{"formula": "MgZnO2", "sg": "#156", "case": "neutral antisite Mg on the Zn sublattice (MgZn) (site 1 of 2), periodic cell with 32 atoms", "xc": "HSE06@PBE", "calculated largest eigenvalue gap in the neighborhood of the Fermi level [eV]": 3.627, "calculated ε(lowest unoccupied) − ε(highest occupied) [eV]": 3.627, "lab value": "Mg0.5Zn0.5O (alloy): band gap 4.5 eV (film, metastable solid solution)"}
{"formula": "WMoSe3Te", "sg": "P3m1", "case": "neutral Se vacancy (site 2 of 3), 24-atom cell", "xc": "PBE+D3(BJ)", "calculated largest eigenvalue gap in the neighborhood of the Fermi level [eV]": 0.281, "calculated ε(lowest unoccupied) − ε(highest occupied) [eV]": 0.281}